Crystal	Symmetry	System	experimental value	Functional	Result
InGaS2	P63mc, no. 186	-	-	r²SCAN+D4	effective mass of electrons 0.20 m₀
low quartz (SiO2)	-	(0001)-oriented surface, 9.2 Å film	bulk SiO2 (quartz, P3121): band gap 9.0 eV (approximate)	DFT-r2SCAN	computed band-gap energy 4.1 eV